First-principles data

formula  space group  system  theory  remark  result
layered hexagonal (held flat) AlN with Y on 16.7% of the cation sites  -  clamped to the wurtzite phase's (0001) plane at -2% biaxial strain, one quasi-random Al40Y8N48 cell  r2SCAN+rVV10  -  Bader charge of Al (average) 2.50 e; Bader charge of Y (average) 1.96 e; Bader charge of N (average) -2.41 e
bare C54-TiSi2(001)  -  reaction [C4H9S]* + MoCl5 → Cl* + [C4H9S]MoCl4 at a full inhibitor layer of butanethiol (bound by BuSH → C4H9S* + H*; 5.1 per nm²), 1.57 nm² cell, gas at 10 Pa  transition-state theory on optB88-vdW//r2SCAN+rVV10  not checked against measurements; each molecule is taken to wait as the bound ion; other bonds change too; the slab has a lower form; with estimated vibrations  activation energy from the local Arrhenius slope for gaseous product desorption at 400 °C 1.72 eV; log10(k_des/s⁻¹) of the gaseous product at 400 °C 8.3
two-atom system of uncharged F and Hf in free space  -  lowest state found, E_int/Vnn, with Vnn the nuclear repulsion energy  scalar-relativistic r2SCAN  not checked against measurements; lacks spin-orbit coupling, which matters here  screening function of the repulsive pair potential at 1.4 Å 1.63e-05; screening function of the repulsive pair potential at 1.5 Å -0.000558; screening function of the repulsive pair potential at 1.6 Å -0.000942
Mo(N(CH3)2)4(NH3) adsorbed on Mo/N-terminated β-Mo2N(001)  -  -  RPBE//rev-vdW-DF2  the same calculation in rev-vdW-DF2 missed its lab check; some starts fell apart, so it may be short-lived  energy of formation from Mo(s), CH4(g), NH3(g) and H2(g) 10.87 eV
gas-phase reaction PMe2(vinyl) → PMe2 + vinyl  -  -  CCSD(T)//PBE0-D3(BJ)  not checked against measurements  DH_298 (bond dissociation enthalpy) 344.0 kJ/mol
gas-phase reaction Hf(N(CH3)2)3Cp + cyclo[NHSiH2NHSiH2] → Hf(cyclo[NSiH2NHSiH2])(N(CH3)2)2Cp + HN(CH3)2  -  second reactant: a molecular model of a silazane ring of two Si; surface modeled: silicon nitride  ωB97M-V//ωB97X-D3(BJ)  not checked against measurements; a structure keeps a stray imaginary mode  enthalpy barrier at 298 K with respect to the free reactants on the singlet potential energy surface 7.1 kJ/mol
non-crystalline In–Ga–Zn oxide with [In]:[Ga]:[Zn] = 1:2:1  -  Ga atom (bonded to 5 O at 1.86 to 2.07 Å), defect-free, melt-quenched sample 4  r2SCAN meta-GGA  such values missed their lab check; a learned potential made the glass  quadrupole interaction constant C_Q of the ⁷¹Ga nucleus 9.3 MHz; EFG asymmetry parameter η 0.72
cluster of 2 Ti atoms on TiN(111) where the next N layer is replaced in full by NH  -  lowest-energy configuration found, surface reaction allowed  r2SCAN+rVV10  it reacts with the surface, and a lower structure may well be missing; an idealized termination  closest Ti···Ti contact within the cluster 2.81 Å; min. distance to a surface nitrogen atom 1.94 Å; qB(cluster) 3.21 e; ms of the cluster (Hirshfeld, net) 1.2 μB; cluster–support adhesion energy, E_adh (gas-phase cluster fixed in the adsorbed geometry as reference, positive for binding) 9.77 eV
amorphous oxide of In and Ga in the atomic ratio 1:2  -  Ga atom (neighbours O at 1.79, 1.88 and 1.89 Å; nearest metal Ga at 2.73 Å; 2.04 Å from the defect) with the most spin in its sphere at an O vacancy (charge +1; the missing O was bonded to 3 Ga; nearest metals Ga at 1.8 Å, Ga at 2.0 Å, Ga at 2.2 Å, In at 3.3 Å and Ga at 3.4 Å)  HSE06 on r2SCAN geometries  not checked against measurements; a learned potential made the glass; this method's Ga and In couplings were 30 to 70% too small in two measured radicals; the isotropic part lacks core polarization; this form is never the stable one in HSE06  ⁶⁹Ga isotropic HFC constant 1628 MHz; ⁶⁹Ga principal hyperfine coupling (smallest in magnitude) 1560 MHz; intermediate-magnitude ⁶⁹Ga A-tensor principal component 1563 MHz; gallium-69 principal hyperfine parameter A of largest magnitude 1760 MHz
perovskite SrHfO3 with 2 substitutional Al_Hf and 1 V_O in 8 formula units  -  lowest arrangement found, stress-free, space group Amm2, pseudocubic axes a ≤ b ≤ c, single domain at 0 K and fixed strain  DFT (PBEsol)  the same calculation in r2SCAN+rVV10 missed its lab check  mean static relative permittivity 27.7; zero-frequency relative permittivity along a 26.1; static κ along the b axis 26.1; static relative permittivity along the c axis 31.1
Al8Mo3  C2/m  Al antisite on the Mo site, Wyckoff multiplicity 2, site symmetry 2/m, β = 101°  r2SCAN meta-GGA  -  point-defect relaxation volume from a 99-site supercell calculation 5.6 Å3
r-TiO2 (rutile phase)  -  film orientation: (111), imposed fraction of misfit to SnO2: 25%, space group: C2/c, axes: ideal rutile with a ≤ b  DFT-LDA  not checked against measurements; its symmetry isn't settled  lattice parameter a 4.588 Å; unit-cell edge length b 4.588 Å; c-axis length 2.920 Å; V/Z 30.72 Å3; largest departure of a unit-cell angle from 90° 1.0 degrees
h-BN  P63/mmc  Fe on B's site, in the growth that favours it most, with chemical potentials relative to the elements of 0 eV for Fe and -1.77 eV for B  r2SCAN+rVV10 with HSE06 band edges  not converged with the cell's size; not checked against measurements  defect formation energy of the +1 charge state for EF at the valence band edge 2.87 eV; defect formation energy of the 0 charge state for EF at the valence band edge 4.14 eV; defect formation energy of the -1 charge state for EF at the valence band edge 7.94 eV; defect formation energy of the -2 charge state for EF at the valence band edge 12.81 eV; midgap formation energy 4.14 eV
polar orthorhombic (Pca21) ZrO2 with Ca on 3.12% of the cation sites and compensating vacancies on 1.56% of the O sites  -  clamped to the polar phase's (111) plane at -3% biaxial strain, in its own lowest orientation, one quasi-random Zr31CaO63 cell  DFT-LDA  not checked against measurements  min(apc, bpc, cpc) 4.985 Å; bpc (apc ≤ bpc ≤ cpc) 5.003 Å; max(apc, bpc, cpc) 5.150 Å
V_O point defect at the 180° DW on (100) in o-HfO2 (Pca2_1)  -  tetragonal order retained and polar layers in registry across the DW, defect charge 0, site (0.25, 0.75, 0.25) of the nonpolar reference cell, O site coordination 3, 1 defect/51 Å² of DW, DW propagation by intra-tetrahedral O displacement  PBEsol on r2SCAN+rVV10 geometries  not checked against measurements; depends on the cell's width  domain-wall motion barrier without the defect, for the same wall area 0.321 eV
one added water molecule (whole or as two hydroxyls) in amorphous In-Ga-Zn oxide (In:Ga:Zn = 1:3:6)  -  at a site beside a void where it rests at charge 0 as two hydroxyls, with O bonded to Zn at 2.02 Å, Zn at 2.12 Å, In at 2.28 Å, and O bonded to Zn at 1.97 Å, Ga at 1.99 Å  HSE06 hybrid DFT  a learned potential made the glass; not checked against measurements, and a related check on crystals missed; one site in one model  ΔE(molecule → 2 OH) -0.38 eV
wurtzite GaN  P6_3mc  B-on-Ga substitution adjacent to a N self-interstitial, charge +2, spin 1/2, about Cs symmetry, nucleus: N with 1 N at 1.39 Å and 2 Ga at 2.00 to 2.01 Å, 1.39 Å from the atom with the most spin, mean of 2 alike  PBEsol on HSE06 geometries  -  a_iso(¹⁴N) 1.73 MHz; axial part b of the ¹⁴N hyperfine interaction (A∥ = a_iso + 2b) 6.61 MHz; quadrupolar coupling constant CQ for nitrogen-14 4.13 MHz; Voronoi spin population of the atom 0.125 electrons
non-crystalline In–Ga–Zn oxide with [In]:[Ga]:[Zn] = 2:1:1  -  O atom (bonded to 1 Ga and 3 Zn; 3.48 Å from the defect) at an O vacancy (charge +2; the missing O was bonded to 3 In and 1 Zn; nearest metals In at 2.1 Å, In at 2.4 Å, Zn at 2.5 Å, In at 2.8 Å and Zn at 3.1 Å)  r2SCAN meta-GGA  such values missed their lab check; a learned potential made the glass; includes a lasting rearrangement of the glass  ¹⁷O NMR quadrupolar coupling parameter C_Q 3.36 MHz; EFG asymmetry parameter η 0.81
CHI2⁺ + F + 2e⁻ channel in electron ionization of gaseous CHFI2  -  -  CCSD(T)//ωB97X-D3(BJ)  -  reaction threshold energy from thermochemistry at 0 K 12.12 eV
gaseous TiHF2⁻  -  triplet, anion of: difluorohydridotitanium  ωB97X-D3(BJ)  -  zero-point energy 0.202 eV
wurtzite Ga0.75Sc0.25N with 2.08% B on the cation sublattice  -  σ = 0, single SQS configuration, Ga35Sc12BN48  r2SCAN+rVV10  -  effective coordination number of nitrogen 3.8; average bond length of N 1.961 Å
OH-terminated amorphous SiO2 (4.1 OH nm⁻²)  -  etch step (*O)3SiF + H2S(g) → (*O)2SiF(SH) + *OH (H2S breaking the Si-O back bond), at the silicon atom that originally has one 1.58 Å Si-F bond and 1.60, 1.61 and 1.63 Å Si-O bonds, losing the 1.63 Å bond, 1.45 nm² per cell  HSE06-D3(BJ)//r2SCAN+rVV10  one patch of a glass that a learned potential made; one site of one small amorphous model; the reference surface relaxed to a lower form; the surface is metastable, as it has a lower form  calculated band gap of the thin slab before the reaction step, including surface states 7.35 eV; E_HOMO (slab, before reaction, vs. vacuum) -9.27 eV; energy of the lowest unoccupied state of the initial slab, referenced to vacuum -1.92 eV; calculated energy gap Eg of the thin slab with its surface states at the transition state 5.86 eV; calculated thin-slab band gap including surface states with the products adsorbed 6.55 eV
Si–O bond cleavage by aqueous F⁻ in the low-k organosilicate cluster model Si(CH3)2(OH)-OSiH3  -  3 extra explicit H2O, [etchant] = 1 M, associative pathway  r2SCAN-D4/SMD//B3LYP-D4  this method missed its lab check; the change with temperature is unreliable  log10(k_Eyring/s⁻¹) per bond at 80 °C with 1 mol/L etchant 0.3
Cl-covered Ge(111)  -  reaction SiCl2(g) + Cl* → SiCl3* (insertion in a surface bond) at a surface Ge atom, 1.25 nm² cell  r2SCAN+rVV10  -  R(Si-Ge) in the transition-state geometry, new bond 3.00 Å; R(Si-Cl) in the transition-state geometry, new bond 2.40 Å; transition-state interatomic distance of the Ge–Cl bond broken in the reaction 2.31 Å; lower bound on the TS imaginary frequency 99 1/cm
gas-phase reaction Zr(NEtMe)4 → Zr(NEtMe)3 + NEtMe  -  -  a collision-limit estimate on PBE0-D3(BJ)  not checked against measurements  log10 k∞ (s⁻¹), upper bound, 200 °C -18.6; log10 k∞ (s⁻¹), upper bound, 300 °C -11.8; log10 k∞ (s⁻¹), upper bound, 400 °C -7.0
amorphous TiO2 surface with an OH density of 4.1 nm⁻²  -  reaction O-[C3H9Si]* + Hf(NMe2)4 → O-Hf(NMe2)3* + [C3H9Si]NMe2 (Hf(NMe2)4 = tetrakis(dimethylamido)hafnium) at a full inhibitor layer of (dimethylamino)trimethylsilane (bound by SiMe3(NMe2) + H* → SiC3H9* + C2H7N; 3.4 per nm²), surface cell area 1.46 nm²  optB88-vdW//r2SCAN+rVV10  not checked against measurements; from a constrained structure, not a true saddle; one patch of a glass that a learned potential made  ΔETS (vs. separated reactants) 0.57 eV; energy barrier with respect to the adsorbed state 1.46 eV
reaction AlH(Me-amd)* → Al(Me-amd)* + H* on Al/Sc-terminated Al3Sc(111)  -  Me-amd: N,N'-dimethylacetamidinate  rev-vdW-DF2  this method missed its lab check  activation barrier relative to the adsorbed reactant 0.60 eV
gaseous CdMe⁺  -  singlet, cation of: methylcadmium  ωB97X-D3(BJ)  -  zero-point energy 0.972 eV; smallest harmonic wavenumber 455 1/cm; max. harmonic vib. freq. 3240 1/cm
one Cu adatom on free-standing monolayer h-BN with a four-atom hole (one N and its three neighbours) whose 6 rim atoms each carry one H  -  at the top of the penetration barrier  r2SCAN+rVV10  -  distance from the sheet's mid-plane 0.00 Å; atoms-in-molecules (AIM) charge on Cu 0.07 e; m_Hirshfeld(Cu) 0.49 μB; total magnetic moment 1 μB; shortest Cu-N distance 2.15 Å; structural deformation energy of the sheet 0.67 eV
bond scission in SiH2F* yielding SiHF* + H* on hexagonal MoSi2(10-11) terminated by Si atoms  -  -  harmonic transition-state theory on optB88-vdW//rev-vdW-DF2  the same calculation in rev-vdW-DF2 missed its lab check on barriers; the surface itself rearranges; a pose with a barely broken bond is lower  log₁₀ of the forward rate constant kf (s⁻¹) at 200 °C 12.5; log₁₀ of the forward rate constant kf (s⁻¹) at 300 °C 12.6; log₁₀ of the forward rate constant kf (s⁻¹) at 400 °C 12.7
adlayer of OH on the Si termination of MnP-type RhSi(011) in the b < a < c setting  -  supercell area of 1.58 nm²  rev-vdW-DF2  not checked against measurements  E_form per adsorbate (mean, 0.6 nm⁻², reference states H2O(g), H2(g)) -1.22 eV; E_form per adsorbate (mean, 2.5 nm⁻², reference states H2O(g), H2(g)) -1.23 eV; E_form per adsorbate (mean, 5.1 nm⁻², reference states H2O(g), H2(g)) -1.24 eV
bare Ru(0001) slab  -  Hf atom (bonded to 12 C) of intact adsorbed HfCp2Me2, at a coverage of 0.99/nm²  r2SCAN ΔSCF on r2SCAN+rVV10 geometries  not checked against measurements; at best metastable, as a reacted form is lower; a charge-transfer final state, so the main line may lie higher; less sure for a transition metal in a compound  core-level Hf 4f7/2 binding-energy shift (relative to Hf bonded to 12 C in gaseous HfCp2Me2, after adding the adsorbate-free surface's work function) -0.07 eV; final-state (screening) part of the Hf 4f7/2 shift (relative to Hf bonded to 12 C in gaseous HfCp2Me2, after adding the adsorbate-free surface's work function) -2.00 eV